DFT results

[r2SCAN] hexagonal V4GaAlN2 (vanadium gallium aluminum nitride) in P-6m2, (10-12) surface plane: surface energy σ = 1.95 J/m^2